First-principles data

Ta3MoN4 [P-6m2] | GGA-PBEsol | bulk modulus B_0 364 GPa
CaMg6Sc [P-6m2] | AM05 (remark: doubtful: it includes the strain energy of another functional's geometry) | formation energy 0.0 eV atom⁻¹
Hg5ZnS2Te4 [P3m1] | r²SCAN (remark: without LO-TO splitting) | highest-frequency Γ mode without LO–TO splitting 296 1/cm
Sc2Ti4C3 [C2/m], on the lattice of Zr4Sc2C3 | WC | DOS near E_F (about ±0.2 eV) 0.854 states/eV per atom
BaN2 [I4/mmm] | r²SCAN (remark: without LO-TO splitting) | highest-frequency Γ mode without LO–TO splitting 1607 1/cm
Cs2NaZnF6 [Fm-3m], at 16 GPa | GGA-PBEsol (remark: without LO-TO splitting) | highest-frequency Γ mode without LO–TO splitting 499 1/cm
K2MnCl4Br2 [I4/mmm], -1.2% biaxial strain in the (001) plane | GGA-PBEsol | lowest zone-center optical phonon frequency (negative if imaginary) -27.78 1/cm
In2AlP2As [Cm] | r²SCAN | lowest zone-center optical phonon frequency (negative if imaginary) 64.32 1/cm | average lattice thermal conductivity at 300 K 22.12 W/mK | orientation-averaged phonon thermal conductivity at 300 K for isotopically pure material 22.18 W/mK
ZrMo3CN [Imm2] | r²SCAN | electron-phonon interaction constant lambda 0.671 | electron mean free path at 300 K 3.173 nm
As4Se3Te3 [Cm], -1% biaxial strain in the (100) plane | r2SCAN+D3(BJ) (remark: without LO-TO splitting) | highest-frequency Γ mode without LO–TO splitting 237 1/cm
Mn2AlGe [I4mm] | LDA | lowest zone-center optical phonon frequency (negative if imaginary) 113.8 1/cm
chalcopyrite silver indium sulfide [I-42d], +1.5% shear strain between [100] and [001] | GGA-PBEsol (remark: without LO-TO splitting) | highest-frequency Γ mode without LO–TO splitting 313 1/cm